DFT results

We ran r²SCAN+rVV10 on a (221) slab of ordered MgTe0.25Se0.75 in P-43m, no. 215 and found that its γ_surf is 0.71 J m⁻².

When a (11-20) slab of intermetallic SrCo2Al9 in P6/mmm, no. 191 (spin polarization neglected) is calculated with r2SCAN, the γ_surf is 1.53 J m⁻².

We ran r2SCAN on a (011) slab of tricalcium aluminate (Ca3Al2O6) in P1, no. 1 and found that its γ_surf is 1.28 J m⁻².

We ran PBEsol on a (331) slab of intermetallic Au7Hg in Fm-3m, no. 225 and found that its γ_surf is 0.99 J m⁻².

When the (110) surface of Bi7Al8W(BO3)16 in C2 is calculated with r2SCAN (remark: may be polar), the γ_surf is 0.84 J m⁻².

When a (105) slab of Ac2BiO2 (actinium bismuth oxide) in I4/mmm, no. 139 is calculated with r2SCAN, the γ_surf is 0.82 J m⁻².

When a (010) slab of intermetallic Sc2ZrCo in Pnma, no. 62 (spin polarization neglected) is calculated with r2SCAN, the γ_surf is 1.45 J m⁻².

We ran r2SCAN on the (100) surface of TaIr3Al2 in P4/mmm and found that its γ_surf is 3.01 J m⁻².

We ran r2SCAN on a (001) slab of intermetallic ZrZn2Ga in P4/mmm, no. 123 and found that its γ_surf is 1.59 J m⁻².

We ran r2SCAN on a (210) slab of ullmannite-type IrSbSe and found that its γ_surf is 1.43 J m⁻².

We ran r²SCAN+rVV10 on a (230) slab of Al2BeN4Si in Pc, no. 7 (remark: may be polar) and found that its γ_surf is 2.57 J m⁻².

We ran r2SCAN on a (10-11) slab of ordered LiTa0.75Nb0.25O3 in R3, no. 146 and found that its γ_surf is 1.28 J m⁻².

We ran r2SCAN on the (111) surface of diamond-cubic Ge in Fd-3m and found that its γ_surf is 1.35 J m⁻². Measurements on the (111) surface of Ge (Fd-3m) find a surface energy of 1.06 J/m² ((111) face, specific surface energy of cleavage plane, near liquid nitrogen temperature).

When a (101) slab of Ag16CaGe8Mg7O32 in I-4, no. 82 is calculated with r2SCAN (remark: may be polar), the γ_surf is 0.90 J m⁻².

When the (10-12) surface of SrMg2Sb2 in P-3m1 is calculated with r²SCAN+rVV10, the γ_surf is 0.73 J m⁻².

We ran r²SCAN+rVV10 on a (101) slab of SrPt2As2 (strontium platinum arsenide) in P2_1/c, no. 14 and found that its γ_surf is 0.93 J m⁻².

When a (01-15) slab of intermetallic Li2Mg2Cu in R-3m, no. 166 is calculated with r2SCAN, the γ_surf is 0.85 J m⁻².

When the (001) surface of K3Hg8In3 in Immm is calculated with r²SCAN+rVV10, the γ_surf is 0.50 J m⁻².

We ran r²SCAN+rVV10 on the (001) surface of CuIn3Sb2Te2 in P-4m2 and found that its γ_surf is 0.37 J m⁻².

When a (11-1) slab of AsEuKSe3 in P2_1/c, no. 14 is calculated with r²SCAN+rVV10, the γ_surf is 0.39 J m⁻².

When a (0001) slab of NO2Zr6 in P-31m, no. 162 is calculated with r2SCAN, the γ_surf is 1.66 J m⁻².

When a (001) slab of intermetallic CaTiPd6 in P4/mmm, no. 123 is calculated with r2SCAN, the γ_surf is 1.25 J m⁻².

When the (130) surface of Y4HfN5 in I4 is calculated with r2SCAN, the γ_surf is 1.23 J m⁻².

When the (010) surface of TaNb3C4 in Cmmm is calculated with r2SCAN, the γ_surf is 1.54 J m⁻².